Calculated properties

- cubic BYNO (Ba<sub>2</sub>YNbO<sub>6</sub>) [Fm-3m]: GGA-PBE density 5.96 g/cm^3, decomposition energy ΔE<sub>d</sub> (compound minus competing phases) -35 meV per atom, cohesive energy per atom 6.47 eV per atom [experiment: density = 6.11 g/cm³]